First-principles data

Bi2RuAlO6 [Fm-3m], at 6 GPa / GGA-PBE (remark: doubtful) / maximum site-projected spin moment: 0.200 μB
Na3CoF6 [P21/c] / r²SCAN / maximum site-projected spin moment: 3.240 μB